Simulation summary

crystal, case, method, remark, height of the film's outermost O atom relative to its last cation plane [angstrom]
ferroelectric o-phase (Pca21) ZrO2 (001) layer between two grounded W (110) contacts, "8 cation planes thick, bcc W strained to fit the film, abrupt single-domain model, polarization counted from cubic fluorite, with 1/2 H added for each outermost cation at its top interface, polarized toward the top interface, at the interface that the polarization points toward", r2SCAN+rVV10, not checked against measurements, 0.92